Simulation summary

Task: estimate the DFT-LDA result for BaSr2Pb3Se4S2 in #5 (remark: doubtful: it includes the strain energy of another functional's geometry).
Answer: BaSr2Pb3S6–BaSr2Pb3Se6 mixing energy (C2/m endmembers as reference) 7.102 meV/atom